Computed values

crystal, space group, case, theory, remark, result
CeNiRh2B, P4mm, (111) surface, the study of adsorption in HSE06 (starting from r²SCAN's structures), -, energy of oxygen adsorption with the Heyd–Scuseria–Ernzerhof (HSE06) functional -1.35 eV; energy of nitrogen adsorption with the Heyd–Scuseria–Ernzerhof (HSE06) functional -1.49 eV; ΔΔE_ads(N − O) from HSE06 hybrid DFT -0.141 eV
Zn₂SnSiAs₄, "I-4, #82", Se-on-As substitution (Se(As)), the study of a defect in HSE06 (with r²SCAN's lattice and size correction), -, HSE06 energy separation between the deepest defect level and the nearest band edge 0.01 eV; HSE06 selenium donor ionization energy 0.01 eV
AgCd2GaS4, I-42m, -, r2SCAN meta-GGA, -, enthalpy of formation -0.7 eV per atom
Sc₆RhTe₂, "P-62m, #189", -, r²SCAN+rVV10, the magnetic order is undecided, maximum on-site magnetic moment 0.09 μ_B; volume magnetization μ0M 0.06 T; modulus of the electron spin polarization P(EF) 14 %; E(lowest non-FM order) − E(FM) 2 meV per magnetic atom
Ti3N, R-3c, (11-26) surface, r2SCAN meta-GGA, -, surface energy 2.4 J m-2
InSiSe3, R-3, -, r2SCAN meta-GGA, -, total magnetic moment per atom 0.0 μB per atom
(021)-oriented AuSn₇Ge₁₆O₄₈ surface, "C2, #5", -, r2SCAN meta-GGA, -, surface energy 0.9 J m-2
Ca₂Al₂Te₂S₃, "P-3m1, #164", "neutral vacancy on the S sublattice (V(S)), S-rich", r2SCAN meta-GGA, -, energy of formation 3.4 eV
Y5Pd2Te2, Cmce, -, r²SCAN+rVV10, -, enthalpy of formation -1.1 eV per atom
Cu2TiS4, Imma, -, r2SCAN meta-GGA, -, bulk elastic modulus 82 GPa
Tb(SeO₃)Cl, "Pnma, #62", -, HSE06 hybrid DFT, 4f levels left out, calculated band gap Eg 6.2 eV
CaHgPb, "P6₃mc, #186", -, r²SCAN+rVV10, -, total magnetic moment per atom 0.0 μB per atom
ZnSnN2, P3m1, -, r2SCAN meta-GGA, -, enthalpy of formation 0.0 eV per atom
mullite-type Bi₂Ga₄O₉, -, -, r2SCAN meta-GGA, -, enthalpy of formation -1.8 eV per atom
In2SnTe, I-42d, -, r²SCAN+rVV10, -, enthalpy of formation -0.2 eV per atom
FeRh4Si2, R-3m, (01-18) surface, r2SCAN meta-GGA, -, E_vac − EF 4.7 eV
Pb₂IrO₆, "Pnnm, #58", -, r2SCAN meta-GGA, the magnetic order is undecided, maximum on-site magnetic moment 0.51 μ_B; volume magnetization μ0M 0.00 T; modulus of the electron spin polarization P(EF) 0.00 %; E(lowest non-FM order) − E(FM) -1 meV per magnetic atom
(101)-oriented TmPt₃Si₂ surface, "Imma, #74", -, r2SCAN meta-GGA, perhaps lowered by a distortion, surface energy 1.0 J m-2
Sc₂(CN₂)₃, "R-3c, #167", -, QSGW with the vertex, -, fundamental gap from vertex-corrected quasiparticle self-consistent GW 6.26 eV; lowest direct QP bandgap (QSGW incl. vertex correction) 6.32 eV
Mg₇Au₂In, "I4/mmm, #139", -, r2SCAN meta-GGA, -, atomic volume 22 Å³/atom
(11-1)-oriented PbBiVO₅ surface, "C2/m, #12", -, r2SCAN meta-GGA, -, IP 5.3 eV
(111)-oriented Ag₂CdGeTeSe₃ surface, "Cm, #8", -, r²SCAN+rVV10, -, surface energy 0.4 J m-2
Au₂Ge, "Cmmm, #65", -, r2SCAN meta-GGA, -, calculated band gap Eg 0.0 eV
Ag₁₈FeN₆Se₅O₁₈, "P3, #143", -, r2SCAN meta-GGA, -, enthalpy of formation -0.1 eV per atom
scheelite ZrGeO₄, -, "ion: Cu, by: interstitial, directions: 1", "HSE06 (on a learned potential's structures, which DFT didn't relax again where its forces were small, with any size correction from that potential's own relaxations, and in HSEsol's lattice)", -, HSE06 migration barrier of interstitial Cu along the lowest-energy path 0.94 eV
(101)-oriented BaTe₃ surface, "P-42₁m, #113", -, r2SCAN meta-GGA, -, ionization energy (IE) calculated with a semilocal XC functional 4.92 eV; semilocal electron affinity χ = E_vac − EC 3.79 eV
(130)-oriented Ti₃IrO surface, "Cmcm, #63", -, "BEEF-vdW, on RPBE's structures", -, "ΔE_ads of O* (DFT, BEEF-vdW) -2.79 eV; OH adsorption energy (BEEF-vdW) -2.12 eV; difference in adsorption energies (O minus OH) at the BEEF-vdW level -0.67 eV"
LiSnCl₃, "R3c, #161", -, r²SCAN+rVV10, -, ρ 3.17 g/cm^3; decomposition energy (negative if stable) 19 meV atom⁻¹; cohesive energy per atom 3.37 eV per atom
CeNi₂Si₃, "I4/mmm, #139", -, DFT (PBEsol), -, ρ 6.26 g/cm^3; decomposition energy (negative if stable) 64 meV atom⁻¹; DOS at the Fermi level 0.50 per eV per atom
Ir₇MoN₁₆, "P1, #1", -, HSEsol, -, calculated band gap Eg 0.8 eV
(100)-oriented Mg₃Pd₇As₄ surface, "C2/m, #12", -, r2SCAN meta-GGA, -, surface energy 0.8 J m-2
(001)-oriented Sc₂NiSi₃ surface, "Pmmn, #59", no spin, r2SCAN meta-GGA, -, E_vac − EF 2.5 eV